formula & symmetry & case & method & result & experiment \\
\hline
gamma-CuBr & F-43m & - & DFT (PBEsol) & shear modulus (Hill average) 12.29 GPa; Young's modulus (Hill average) 34.29 GPa; elastic constant C11 63.06 GPa; elastic constant C12 49.85 GPa; elastic constant C44 18.62 GPa; Poisson's ratio (Hill average) 0.395 & C11 = 43.5 GPa, C12 = 34.9 GPa, C44 = 14.7 GPa \\
B1 MgO & - & shear strain of +1.5% between the [110] and [001] directions & PBEsol on HSE06 bands + SOC & electron mobility at 300 K (mean over directions) 297.7 cm²/(V s) & unstrained MgO (Fm-3m): electron mobility = 10 cm²/(V s) \\